Computed values

## a-HfO2 with an OH site density of 6.7 sites/nm², reaction O-H* + ZnEt2 → O-ZnEt* + C2H6 (ZnEt2 = diethylzinc), in-plane cell area 1.19 nm²
r²SCAN+rVV10 results
remark: one patch of a glass that a learned potential made
Zn-O distance of the bond formed in the reaction, in the product geometry: 1.97 Å